{"formula": "amorphous HfO2 with 6.7 F per nm²", "case": "C atom (bonded to 3 H and C) of intact adsorbed EtOH, coverage 0.84 per nm²", "xc": "PBEsol ΔSCF on r2SCAN+rVV10 geometries", "remark": "not checked against measurements; one small patch, and a learned potential made the glass; the surface is metastable, as it has a lower form; a bond of the surface opens", "C 1s chemical shift relative to C bonded to 3 H and C in gas-phase EtOH [eV]": 0.04}
{"formula": "bare monoclinic ZrO2(-111)", "case": "C atom (bonded to 3 H and C; 1.9 Å above the adsorbate-free surface's top heavy atom; one of 2 alike) of intact adsorbed AlEt3, coverage 0.75 per nm²", "xc": "HSE06 ΔSCF on r2SCAN+rVV10 geometries", "remark": "not checked against measurements", "C 1s BE shift from gas-phase Et3Al (reference atom: C bonded to 3 H and C) [eV]": -0.72}
{"formula": "pristine aluminum (111) substrate", "case": "C atom (bonded to 3 H and N; one of 2 alike) of intact adsorbed SiH3(NMe2), coverage 0.91 per nm²", "xc": "RPBE ΔSCF on r2SCAN+rVV10 geometries", "remark": "not checked against measurements; the hole is probably overscreened in this small cell", "core-level C 1s binding-energy shift (relative to C bonded to 3 H and N in gaseous SiH3(NMe2), after adding the adsorbate-free surface's work function) [eV]": -1.07}
{"formula": "bare TiN(100)", "case": "C atom (bonded to 2 H, N and C; C-N 1.48 Å, C-C 1.52 Å; one of 3 alike) of intact adsorbed Hf(NEtMe)4, coverage 0.56 per nm²", "xc": "PBEsol ΔSCF on r2SCAN+rVV10 geometries", "remark": "not checked against measurements; the hole is probably overscreened in this small cell", "core-level C 1s binding-energy shift (relative to C bonded to 2 H, N and C in gaseous Hf(NEtMe)4, after adding the adsorbate-free surface's work function) [eV]": -1.35}
{"formula": "SiO2 on the basal planes of 4H-SiC", "case": "C atom (bonded to 1 C at 1.66 Å and 3 Si at 1.91 to 1.94 Å; bonded to the added C; 6.4 Å into the 4H-SiC from the interface at the Si face (0001) of 4H-SiC) at C on Si's site (charge 0; 5.8 Å into the 4H-SiC from the interface at the Si face (0001) of 4H-SiC) in a stack", "xc": "HSE06 ΔSCF", "remark": "atoms' shifts narrowly missed their lab check; one small model of the interface", "C 1s XPS chemical shift from the mean binding energy in the defect-free 4H-SiC interior [eV]": 0.63}
{"formula": "pristine GaN(10-10)", "case": "C atom (bonded to H, O and 2 C) of intact adsorbed AlMe2(OiPr), coverage 1.01 per nm²", "xc": "HSE06 ΔSCF on r2SCAN+rVV10 geometries", "remark": "not checked against measurements; at best metastable, as a reacted form is lower", "C 1s CLS (zero at C attached to H, O and 2 C in gas-phase Me2AlOiPr) [eV]": -0.54}
{"formula": "pristine InP(110)", "case": "C atom (bonded to 3 H and C; one of 2 alike) of intact adsorbed iPrOH, coverage 0.68 per nm²", "xc": "r2SCAN ΔSCF on r2SCAN+rVV10 geometries", "remark": "not checked against measurements", "C 1s XPS binding-energy shift relative to C bonded to 3 H and C in gaseous propan-2-ol, mean over 2 such atoms [eV]": -0.65, "initial-state part of the C 1s shift (relative to C bonded to 3 H and C in gaseous iPrOH, a mean over 2 such atoms) [eV]": 0.85, "final-state (screening) part of the C 1s shift (relative to C bonded to 3 H and C in gaseous iPrOH, a mean over 2 such atoms) [eV]": -1.50}
{"formula": "(111) facet of In2O3 in the bixbyite structure, hydroxylated to 3.4 bridging OH per nm²", "case": "C atom (in C5H7O2; bonded to 3 H and C; one of 2 alike) of reacted acetylacetone (enol) (split into C5H7O2 (on In) and H (on O)), coverage 0.56 per nm²", "xc": "r2SCAN ΔSCF on r2SCAN+rVV10 geometries", "remark": "not checked against measurements; other products may be lower", "C 1s binding energy shift referenced to gas-phase 2,4-pentanedione (C bonded to 3 H and C), mean over 2 such atoms [eV]": -1.65, "initial-state part of the C 1s shift (relative to C bonded to 3 H and C in gaseous Hacac, a mean over 2 such atoms) [eV]": -0.49, "final-state (screening) part of the C 1s shift (relative to C bonded to 3 H and C in gaseous Hacac, a mean over 2 such atoms) [eV]": -1.16}
{"formula": "trimethylsilylated α-cristobalite SiO2(101) (2.4 OSiMe3/nm², 2.4 OH/nm²)", "case": "C atom (in a molecule with no bond to the surface; bonded to 2 O and C) of intact adsorbed CF3COOH, coverage 0.61 per nm²", "xc": "PBEsol ΔSCF on r2SCAN+rVV10 geometries", "remark": "not checked against measurements; one of several forms of this termination; at best metastable, as a reacted form is lower; less sure, as electrons probably drifted into a level that the hole pulls down", "C 1s core-level shift with respect to C bound to 2 O and another C in gaseous CF3COOH [eV]": -1.50}
{"formula": "clean β-Ga2O3(010) surface", "case": "C atom (in C4H10Al; bonded to 3 H and C; 2.5 Å above the adsorbate-free surface's top heavy atom) of reacted AlEt3 (split into C4H10Al (on Ga and O) and C2H5 (on Ga)), coverage 0.73 per nm²", "xc": "HSE06 ΔSCF on r2SCAN+rVV10 geometries", "remark": "not checked against measurements; the surface is metastable, as it has a lower form; other products may be lower", "C 1s BE shift from gas-phase Et3Al (reference atom: C bonded to 3 H and C) [eV]": -0.28}
{"formula": "TiO2(101) (anatase, clean surface)", "case": "C atom (in C6H14N; bonded to H, N and 2 C; C-N 1.47 Å, C-C 1.53 to 1.54 Å) of the adsorbed product of the step SiH3* → SiH2* + H* (earlier: SiH3(NiPr2) dissociates at its bond to NiPr2), coverage 0.86 per nm²", "xc": "r2SCAN ΔSCF on r2SCAN+rVV10 geometries", "remark": "not checked against measurements; the product may have lower forms", "core-level C 1s binding-energy shift (relative to C bonded to H, N and 2 C in gaseous SiH3(NiPr2)) [eV]": -0.59, "initial-state part of the C 1s shift (relative to C bonded to H, N and 2 C in gaseous SiH3(NiPr2)) [eV]": 0.82, "final-state (screening) part of the C 1s shift (relative to C bonded to H, N and 2 C in gaseous SiH3(NiPr2)) [eV]": -1.41}
{"formula": "hydroxylated α-Al2O3(0001), with 15.3 bridging OH per nm²", "case": "C atom (in a molecule with no bond to the surface; bonded to 3 H and N; one of 4 alike) of intact adsorbed Mo(NtBu)2(NMe2)2, coverage 0.73 per nm²", "xc": "PBEsol ΔSCF on r2SCAN+rVV10 geometries", "remark": "not checked against measurements", "ΔBE(C 1s) relative to C bonded to 3 H and N in vapor-phase Mo(NtBu)2(NMe2)2 [eV]": -0.92}
{"formula": "bare Mo(110)", "case": "C atom (bonded to 2 H, C and P) of intact adsorbed BuPO3H2, coverage 0.65 per nm²", "xc": "RPBE ΔSCF on r2SCAN+rVV10 geometries", "remark": "not checked against measurements; a charge-transfer final state, so the main line may lie higher", "core-level C 1s binding-energy shift (relative to C bonded to 2 H, C and P in gaseous BuPO3H2, after adding the adsorbate-free surface's work function) [eV]": -0.22}
{"formula": "a-InGaZnO4 with OH coverage of 6.9 nm⁻²", "case": "C atom (bonded to 3 H and N; one of 8 alike) of intact adsorbed Ti(NMe2)4, coverage 0.86 per nm²", "xc": "r2SCAN ΔSCF on r2SCAN+rVV10 geometries", "remark": "not checked against measurements; one small patch, and a learned potential made the glass; the surface is metastable, as it has a lower form", "C 1s core-level shift vs. C bonded to 3 H and N in gas-phase Ti(NMe2)4, averaged over 8 such atoms [eV]": -0.38, "initial-state part of the C 1s shift (relative to C bonded to 3 H and N in gaseous Ti(NMe2)4, a mean over 8 such atoms) [eV]": 0.46, "final-state (screening) part of the C 1s shift (relative to C bonded to 3 H and N in gaseous Ti(NMe2)4, a mean over 8 such atoms) [eV]": -0.84}
{"formula": "pristine Cu2O(111)", "case": "C atom (in C5H8N2; bonded to 3 H and N; one of 2 alike) of reacted 1,3-dimethylimidazol-2-ylidene (turned into C5H8N2O (with O from the slab, with no bond to the surface)), coverage 0.81 per nm²", "xc": "r2SCAN ΔSCF on r2SCAN+rVV10 geometries", "remark": "not checked against measurements; another termination may be more stable; the surface is metastable, as it has a lower form; includes a rearrangement of the slab; other products may be lower", "core-level C 1s binding-energy shift (relative to C bonded to 3 H and N in gaseous IMe) [eV]": -0.01, "initial-state part of the C 1s shift (relative to C bonded to 3 H and N in gaseous IMe) [eV]": 1.48, "final-state (screening) part of the C 1s shift (relative to C bonded to 3 H and N in gaseous IMe) [eV]": -1.49}
{"formula": "pristine copper (100) substrate", "case": "C atom (bonded to O and 2 C, and to Cu of the surface; one of 2 alike) of intact adsorbed acetylacetone (enol), coverage 0.99 per nm²", "xc": "RPBE ΔSCF on r2SCAN+rVV10 geometries", "remark": "not checked against measurements", "core-level C 1s binding-energy shift (relative to C bonded to O and 2 C in gaseous Hacac, C-O 1.25 Å, C-C 1.43 to 1.50 Å, after adding the adsorbate-free surface's work function) [eV]": -3.22}